First-principles data

FeZrSi [No. 62], NM calculation; r2SCAN meta-GGA; modulus of rigidity 100 GPa; tensile modulus 254 GPa
GaSbTe [Pmc21]; rev-vdW-DF2; cell volume per atom 33 Å3/atom